Simulation summary

formula, system, functional, remark, oxygen-hydrogen distance in the activated complex (bond being broken) [Å], transition-state H–Cl distance for the bond being formed [Å], "q_ads(TS), net Bader charge [e]", ZPVE correction to the forward barrier height [eV]
the reaction HCOOH* + Cl* → HCOO* + HCl* on Rh(211) precovered with 5.6 Cl per nm², 1.07 nm² cell, rev-vdW-DF2, the saddle has no imaginary mode on a rigid slab, 2.41, 1.34, -0.40, -0.09